{"formula": "Al2MgO4 spinel", "sg": "#227", "case": "Sr(Al)", "xc": "hybrid DFT (HSE06)", "remark": "a lower state may be missing; not checked against measurements", "zero-phonon line (ZPL) for electron capture at q = 0 [eV]": 6.16, "reorganisation energy λ for electron capture by a centre of charge 0 [eV]": 1.08, "⟨ħω⟩ (e⁻ capture, initial q = 0) [meV]": 72, "Huang–Rhys factor (lower bound) for electron capture in the 0 charge state": 14.9, "classical ΔEb for nonradiative electron capture at charge 0 [eV]": 6.00, "luminescence band maximum for radiative capture of an electron by the defect with charge 0 [eV]": 5.08}
{"formula": "Ge4SeS3", "sg": "P-1", "case": "Ta on Ge's site, an ordered alloy, on the 2i site with 3 S neighbours at a mean 2.44 Å", "xc": "hybrid DFT (HSE06)", "zero-phonon line (ZPL) for electron capture at q = +1 [eV]": 0.89, "reorganisation energy λ for electron capture by a centre of charge +1 [eV]": 0.22, "⟨ħω⟩ (e⁻ capture, initial q = +1) [meV]": 26, "Huang–Rhys factor (lower bound) for electron capture in the +1 charge state": 8.5, "classical ΔEb for nonradiative electron capture at charge +1 [eV]": 0.53, "luminescence band maximum for radiative capture of an electron by the defect with charge +1 [eV]": 0.68}
{"formula": "Al8As7Sb", "sg": "#216", "case": "Ti(i), ordered phase of the alloy", "xc": "hybrid DFT (HSE06)", "remark": "a lower state may be missing; this method missed its lab check on levels", "zero-phonon line (ZPL) for electron capture at q = +2 [eV]": 1.07, "reorganisation energy λ for electron capture by a centre of charge +2 [eV]": 0.13, "⟨ħω⟩ (e⁻ capture, initial q = +2) [meV]": 40, "Huang–Rhys factor (lower bound) for electron capture in the +2 charge state": 3.3, "classical ΔEb for nonradiative electron capture at charge +2 [eV]": 1.68, "luminescence band maximum for radiative capture of an electron by the defect with charge +2 [eV]": 0.94}
{"formula": "MgSe2Zn", "sg": "#115", "case": "W(Zn), ordered phase of the alloy", "xc": "r2SCAN+rVV10 with HSE06 band edges", "zero-phonon line (ZPL) for electron capture at q = +2 [eV]": 1.52, "reorganisation energy λ for electron capture by a centre of charge +2 [eV]": 0.43, "⟨ħω⟩ (e⁻ capture, initial q = +2) [meV]": 27, "Huang–Rhys factor (lower bound) for electron capture in the +2 charge state": 15.9, "classical ΔEb for nonradiative electron capture at charge +2 [eV]": 0.69, "emission bandwidth at 300 K for electron capture by a center of charge +2 [eV]": 0.37}
{"formula": "Aurivillius-phase Bi2O9SrTa2", "sg": "#36", "case": "Au(Bi)", "xc": "r2SCAN with HSE06 band edges", "ZPL for capture of a valence-band hole (initial charge state -2) [eV]": 2.41, "dFC (hole capture, initial charge state -2) [eV]": 1.44, "classical barrier height Eb for nonradiative h⁺ capture at q = -2 [eV]": 0.16}
{"formula": "zinc-blende CdTe", "case": "Ru(i)", "xc": "hybrid DFT (HSE06)", "remark": "a lower state may be missing; this method missed its lab check on levels", "ZPL for capture of a valence-band hole (initial charge state 0) [eV]": 1.22, "dFC (hole capture, initial charge state 0) [eV]": 0.36, "emission peak energy for radiative hole capture in charge state 0 [eV]": 0.86, "spectral width of the emission at T = 300 K (h⁺ capture, initial q = 0) [eV]": 0.32}
{"formula": "α-Ga2O3", "sg": "#167", "case": "Pd(i)", "xc": "r2SCAN with HSE06 band edges", "remark": "a lower state may be missing; an unsure finite-size correction", "zero-phonon line (ZPL) for electron capture at q = +3 [eV]": 2.56, "reorganisation energy λ for electron capture by a centre of charge +3 [eV]": 1.22, "⟨ħω⟩ (e⁻ capture, initial q = +3) [meV]": 72, "Huang–Rhys factor (lower bound) for electron capture in the +3 charge state": 16.8, "classical ΔEb for nonradiative electron capture at charge +3 [eV]": 0.37, "emission bandwidth at 300 K for electron capture by a center of charge +3 [eV]": 0.74}
{"formula": "Al7BN8", "sg": "#8", "case": "Ni(i), ordered phase of the alloy", "xc": "r2SCAN with HSE06 band edges", "remark": "a lower state may be missing", "zero-phonon line (ZPL) for electron capture at q = +1 [eV]": 2.88, "reorganisation energy λ for electron capture by a centre of charge +1 [eV]": 0.89, "⟨ħω⟩ (e⁻ capture, initial q = +1) [meV]": 81, "Huang–Rhys factor (lower bound) for electron capture in the +1 charge state": 11.1, "classical ΔEb for nonradiative electron capture at charge +1 [eV]": 1.10, "emission bandwidth at 300 K for electron capture by a center of charge +1 [eV]": 0.66}
{"formula": "AlAs8Ga7", "sg": "#216", "case": "C(Al), ordered phase of the alloy", "xc": "r2SCAN with HSE06 band edges", "remark": "a charge may not be stable; this method missed its lab check on levels", "ZPL for capture of a valence-band hole (initial charge state 0) [eV]": 1.00, "dFC (hole capture, initial charge state 0) [eV]": 0.10, "mean phonon energy ħω for hole capture at q = 0 [meV]": 26, "lower limit of the Huang-Rhys parameter for hole capture at q = 0": 3.8, "classical barrier height Eb for nonradiative h⁺ capture at q = 0 [eV]": 2.11, "spectral width of the emission at T = 300 K (h⁺ capture, initial q = 0) [eV]": 0.17}
{"formula": "AlInP2", "sg": "#115", "case": "W(In)", "xc": "DD-RSH-CAM", "ZPL for capture of a valence-band hole (initial charge state 0) [eV]": 1.38, "dFC (hole capture, initial charge state 0) [eV]": 0.23, "mean phonon energy ħω for hole capture at q = 0 [meV]": 36, "lower limit of the Huang-Rhys parameter for hole capture at q = 0": 6.4, "classical barrier height Eb for nonradiative h⁺ capture at q = 0 [eV]": 1.41, "emission peak energy for radiative hole capture in charge state 0 [eV]": 1.14}
{"formula": "S3SeZn4", "sg": "#215", "case": "Mo(Zn), ordered phase of the alloy", "xc": "DD-RSH-CAM", "ZPL for capture of a valence-band hole (initial charge state 0) [eV]": 2.10, "dFC (hole capture, initial charge state 0) [eV]": 0.36, "mean phonon energy ħω for hole capture at q = 0 [meV]": 32, "lower limit of the Huang-Rhys parameter for hole capture at q = 0": 11.2, "classical barrier height Eb for nonradiative h⁺ capture at q = 0 [eV]": 2.10, "emission peak energy for radiative hole capture in charge state 0 [eV]": 1.74}
{"formula": "galena (PbS)", "sg": "#225", "case": "Mo(i)", "xc": "r2SCAN+rVV10 with HSE06 band edges", "remark": "a lower state may be missing; a charge may not be stable; this method missed its lab check on levels", "ZPL for capture of a valence-band hole (initial charge state +3) [eV]": 0.46, "dFC (hole capture, initial charge state +3) [eV]": 0.34, "mean phonon energy ħω for hole capture at q = +3 [meV]": 24, "lower limit of the Huang-Rhys parameter for hole capture at q = +3": 14.4, "classical barrier height Eb for nonradiative h⁺ capture at q = +3 [eV]": 0.01}
{"formula": "Al7N8Sc", "sg": "#8", "case": "Pt(Al), ordered compound, not a random alloy, Wyckoff site 2a, 4 × N at d_avg = 1.91 Å", "xc": "DD-RSH-CAM", "ZPL for capture of a valence-band hole (initial charge state -1) [eV]": 3.09, "dFC (hole capture, initial charge state -1) [eV]": 0.97, "mean phonon energy ħω for hole capture at q = -1 [meV]": 50, "classical barrier height Eb for nonradiative h⁺ capture at q = -1 [eV]": 1.15, "emission peak energy for radiative hole capture in charge state -1 [eV]": 2.11, "spectral width of the emission at T = 300 K (h⁺ capture, initial q = -1) [eV]": 0.60}
{"formula": "B3 AlP", "case": "vanadium-on-Al substitution", "xc": "r2SCAN with HSE06 band edges", "remark": "this method missed its lab check on levels", "zero-phonon line (ZPL) for electron capture at q = +1 [eV]": 1.85, "reorganisation energy λ for electron capture by a centre of charge +1 [eV]": 0.20, "⟨ħω⟩ (e⁻ capture, initial q = +1) [meV]": 47, "Huang–Rhys factor (lower bound) for electron capture in the +1 charge state": 4.4, "classical ΔEb for nonradiative electron capture at charge +1 [eV]": 3.33, "emission bandwidth at 300 K for electron capture by a center of charge +1 [eV]": 0.27}
{"formula": "AlGa3P4", "sg": "#215", "case": "Mo(Ga), ordered phase of the alloy", "xc": "hybrid DFT (HSE06)", "zero-phonon line (ZPL) for electron capture at q = +1 [eV]": 1.26, "reorganisation energy λ for electron capture by a centre of charge +1 [eV]": 0.09, "luminescence band maximum for radiative capture of an electron by the defect with charge +1 [eV]": 1.17, "emission bandwidth at 300 K for electron capture by a center of charge +1 [eV]": 0.16}
{"formula": "GaAlSb2", "sg": "P-4m2", "case": "Ir on Ga's site, an ordered alloy", "xc": "hybrid DFT (HSE06)", "remark": "a lower state may be missing", "ZPL for capture of a valence-band hole (initial charge state -1) [eV]": 0.70, "dFC (hole capture, initial charge state -1) [eV]": 0.18, "mean phonon energy ħω for hole capture at q = -1 [meV]": 18, "classical barrier height Eb for nonradiative h⁺ capture at q = -1 [eV]": 0.39, "emission peak energy for radiative hole capture in charge state -1 [eV]": 0.53, "spectral width of the emission at T = 300 K (h⁺ capture, initial q = -1) [eV]": 0.23}
{"formula": "HfO4Zr", "sg": "#65", "case": "Rh(Hf)", "xc": "r2SCAN with HSE06 band edges", "zero-phonon line (ZPL) for electron capture at q = 0 [eV]": 3.41, "reorganisation energy λ for electron capture by a centre of charge 0 [eV]": 0.79, "⟨ħω⟩ (e⁻ capture, initial q = 0) [meV]": 79, "Huang–Rhys factor (lower bound) for electron capture in the 0 charge state": 10.1, "classical ΔEb for nonradiative electron capture at charge 0 [eV]": 2.17, "emission bandwidth at 300 K for electron capture by a center of charge 0 [eV]": 0.62}
{"formula": "CN4Si2", "sg": "#41", "case": "P(i)", "xc": "hybrid DFT (HSE06)", "remark": "a lower state may be missing; this method missed its lab check on levels", "zero-phonon line (ZPL) for electron capture at q = 0 [eV]": 3.04, "reorganisation energy λ for electron capture by a centre of charge 0 [eV]": 1.94, "⟨ħω⟩ (e⁻ capture, initial q = 0) [meV]": 63, "classical ΔEb for nonradiative electron capture at charge 0 [eV]": 0.16, "luminescence band maximum for radiative capture of an electron by the defect with charge 0 [eV]": 1.10, "emission bandwidth at 300 K for electron capture by a center of charge 0 [eV]": 0.90}
{"formula": "Al3As4In", "sg": "#215", "case": "Ta(i), ordered phase of the alloy", "xc": "hybrid DFT (HSE06)", "remark": "a lower state may be missing; this method missed its lab check on levels", "ZPL for capture of a valence-band hole (initial charge state +1) [eV]": 1.13, "dFC (hole capture, initial charge state +1) [eV]": 0.17, "mean phonon energy ħω for hole capture at q = +1 [meV]": 32, "lower limit of the Huang-Rhys parameter for hole capture at q = +1": 5.4, "classical barrier height Eb for nonradiative h⁺ capture at q = +1 [eV]": 1.30, "emission peak energy for radiative hole capture in charge state +1 [eV]": 0.95}
{"formula": "Al3InP4", "sg": "#215", "case": "Mn(Al), ordered phase of the alloy", "xc": "hybrid DFT (HSE06)", "remark": "this method missed its lab check on levels", "zero-phonon line (ZPL) for electron capture at q = 0 [eV]": 1.87, "reorganisation energy λ for electron capture by a centre of charge 0 [eV]": 0.23, "⟨ħω⟩ (e⁻ capture, initial q = 0) [meV]": 36, "Huang–Rhys factor (lower bound) for electron capture in the 0 charge state": 6.2, "classical ΔEb for nonradiative electron capture at charge 0 [eV]": 2.97, "luminescence band maximum for radiative capture of an electron by the defect with charge 0 [eV]": 1.64}
{"formula": "cubic La2O3", "case": "Si(O)", "xc": "r2SCAN with HSE06 band edges", "remark": "an unsure finite-size correction", "zero-phonon line (ZPL) for electron capture at q = +6 [eV]": 2.54, "reorganisation energy λ for electron capture by a centre of charge +6 [eV]": 0.71, "⟨ħω⟩ (e⁻ capture, initial q = +6) [meV]": 44, "Huang–Rhys factor (lower bound) for electron capture in the +6 charge state": 16.1, "classical ΔEb for nonradiative electron capture at charge +6 [eV]": 1.17, "emission bandwidth at 300 K for electron capture by a center of charge +6 [eV]": 0.50}
{"formula": "MgO2Zn", "sg": "#26", "case": "Ba(Zn), ordered phase of the alloy", "xc": "DD-RSH-CAM", "zero-phonon line (ZPL) for electron capture at q = +1 [eV]": 4.01, "reorganisation energy λ for electron capture by a centre of charge +1 [eV]": 1.21, "⟨ħω⟩ (e⁻ capture, initial q = +1) [meV]": 51, "Huang–Rhys factor (lower bound) for electron capture in the +1 charge state": 23.5, "classical ΔEb for nonradiative electron capture at charge +1 [eV]": 1.62, "luminescence band maximum for radiative capture of an electron by the defect with charge +1 [eV]": 2.80}
{"formula": "MgSe8Zn7", "sg": "#216", "case": "Ag(Zn), ordered-alloy cell, site 4b, Se coordination number 4, mean interatomic distance to these Se atoms 2.47 Å", "xc": "DD-RSH-CAM", "remark": "this method missed its lab check on levels", "zero-phonon line (ZPL) for electron capture at q = 0 [eV]": 2.41, "reorganisation energy λ for electron capture by a centre of charge 0 [eV]": 0.19, "⟨ħω⟩ (e⁻ capture, initial q = 0) [meV]": 24, "Huang–Rhys factor (lower bound) for electron capture in the 0 charge state": 7.9, "classical ΔEb for nonradiative electron capture at charge 0 [eV]": 6.54, "luminescence band maximum for radiative capture of an electron by the defect with charge 0 [eV]": 2.22}
{"formula": "Al2AsSb", "sg": "#115", "case": "Re(Al), ordered phase of the alloy", "xc": "r2SCAN+rVV10 with HSE06 band edges", "zero-phonon line (ZPL) for electron capture at q = +1 [eV]": 0.79, "reorganisation energy λ for electron capture by a centre of charge +1 [eV]": 0.10, "emission bandwidth at 300 K for electron capture by a center of charge +1 [eV]": 0.17}